Simulation summary

Calculations on VNbCSn (space group P-3m1) with vdW-DF2 yield a DOS near EF (about ±0.4 eV) of 0.641 states/eV per atom.
With LDA, we obtain for substitutional In on the Pd site in L11 PdAg (space group R-3m) (1 in every 16 substituted) (remark: doubtful) a DOS near EF (about ±0.4 eV) of 0.485 states/eV per atom.
Calculations on TlCr3Se5 (space group P-1) with HSE yield a DOS near EF (about ±0.4 eV) of 0.019 states/eV per atom and a maximum atom-resolved spin moment of 3.154 Bohr magnetons.
Calculations on a neutral N-on-Ga antisite defect (site 1 of 6) in Ga6N5Sb (space group Pm) (periodic cell with 24 atoms) with HSE yield a DOS near EF (about ±0.4 eV) of 0.057 states/eV per atom.
Calculations on Ag5Bi2O6 (space group P-31m) with GGA-PBEsol yield a DOS near EF (about ±0.4 eV) of 0.294 states/eV per atom.
Calculations on Zr3Rh2PdAlIn2 (space group Amm2) with r2SCAN+rVV10 yield a DOS near EF (about ±0.4 eV) of 0.469 states/eV per atom.
Calculations on a neutral Au monovacancy (next to 4 Au and 8 Pd) in Pd4Au3Al (space group I4/mmm) (periodic cell with 32 atoms) with OFR2 yield a DOS near EF (about ±0.4 eV) of 0.425 states/eV per atom.
Calculations on substitutional Li on the Ga site in ZrTiZnGa (space group I-4m2) (x_Li = 20%) with rMS-RPBEl yield a DOS near EF (about ±0.4 eV) of 0.766 states/eV per atom.
With MS0, we obtain for a neutral Nb-on-Ti antisite defect in TiSi2NbC4 (space group P3m1) (periodic cell with 32 atoms) a DOS near EF (about ±0.4 eV) of 0.289 states/eV per atom.
With BEEF-vdW, we obtain for ZrSc2Pt3Zn3 (space group Amm2) a DOS near EF (about ±0.4 eV) of 0.717 states/eV per atom and an enthalpy of mixing ΔH_mix from the P-62m end members ScPtZn and ZrPtZn of 3.124 meV/atom.
With GGA-PBEsol, we obtain for PtIn5 (space group C2/m) a DOS near EF (about ±0.4 eV) of 0.257 states/eV per atom.
Calculations on RhCu7 (space group Fm-3m) with LDA (remark: doubtful: the k-mesh, or the interpolation on it, may be too coarse) yield a DOS near EF (about ±0.4 eV) of 0.487 states/eV per atom.
With OFR2, we obtain for PtPd3Te2Se6 (space group P1) a DOS near EF (about ±0.4 eV) of 0.403 states/eV per atom.
With LDA, we obtain for Nb2WS6 (space group C2/m) a DOS near EF (about ±0.4 eV) of 0.350 states/eV per atom.
Calculations on HfZr2In (space group P4/mmm) with r²SCAN yield a DOS near EF (about ±0.4 eV) of 0.854 states/eV per atom.
With mBEEF, we obtain for substitutional N on the C site (site 3 of 3) in Hf4NbC5 (space group R-3m) (1 in every 20 substituted) a DOS near EF (about ±0.4 eV) of 0.199 states/eV per atom.
With GGA-PBEsol, we obtain for a neutral Zn vacancy in CaZnGe (space group P31m) (27-atom cell) a DOS near EF (about ±0.4 eV) of 0.290 states/eV per atom.
Calculations on substitutional Sb on the Nb site (site 4 of 4) in ZrTaNb4N6 (space group P3m1) (1 in every 16 substituted) with r2SCAN-L yield a DOS near EF (about ±0.4 eV) of 0.291 states/eV per atom.
Calculations on BaRh3Ge2 (space group P6/mmm) with MS-B86bl (remark: doubtful) yield a DOS near EF (about ±0.4 eV) of 0.369 states/eV per atom.
With HSE, we obtain for Zr2Co3Al (space group P6_3/mmc) (remark: doubtful: the average over energy may be far from the value at the Fermi level itself, and can even change the other way) a DOS near EF (about ±0.4 eV) of 0.518 states/eV per atom.
With LDA, we obtain for CuAl2O4 spinel a DOS near EF (about ±0.4 eV) of 0.527 states/eV per atom, a spin polarisation of the electronic states near the Fermi level of -55.90 % and a maximum atom-resolved spin moment of 0.621 Bohr magnetons.
Calculations on substitutional Si on the In site (8-fold site) in Sr3Mg2In9 (space group C2/m) (1 in every 18 substituted) with r2SCAN+rVV10 yield a DOS near EF (about ±0.4 eV) of 0.365 states/eV per atom.
With vdW-DF-C09, we obtain for Ba2CaMgPt4Ga4 (space group C2/m) a DOS near EF (about ±0.4 eV) of 0.509 states/eV per atom.
Calculations on substitutional Sn on the Ir site (next to 3 Ir and 7 Si) in Ir4Si5 (space group P2_1/m) (1 in every 16 substituted) with GGA-PBEsol yield a DOS near EF (about ±0.4 eV) of 0.195 states/eV per atom.